[PBEsol ΔSCF on r2SCAN geometries] Mo(110)/monoclinic HfO₂(010)/Mo(110) with an excess of 5.6 O atoms nm⁻², Hf atom (bonded to 6 O at 2.04 to 2.23 Å; 2.1 Å from the defect's centre; 3.2 Å into the monoclinic HfO2(010) from the electrode's outer plane) at an O vacancy (4.4 Å into the monoclinic HfO2(010) from the electrode's outer plane) in a stack (remark: atoms' shifts narrowly missed their lab check; one small model of the interface; the oxide's binding energies are probably too high): difference of the Hf 4f binding energy from that of gaseous HfF4 (the solid's counted from the Fermi level, and the gas's from the vacuum level) = -9.29 eV
[PBEsol ΔSCF on r2SCAN geometries] amorphous HfO2 between TiN(001) electrodes, Hf atom (bonded to 5 O at 2.02 to 2.19 Å, 1 F at 2.24 Å and 1 N at 2.70 Å; bonded to the added F; 2.7 Å into the amorphous HfO2 from the electrode's outer plane) at interstitial F (1.7 Å into the amorphous HfO2 from the electrode's outer plane) in a stack (remark: atoms' shifts narrowly missed their lab check; one small model of the interface; the stack has a lower, rebuilt form; includes a wider rearrangement of the stack; atoms move off their sites; a final state screened by an electron from the metal, up to 1 eV under the poorly screened one; the oxide's binding energies are probably too high): difference of the Hf 4f binding energy from that of gaseous HfF4 (the solid's counted from the Fermi level, and the gas's from the vacuum level) = -7.82 eV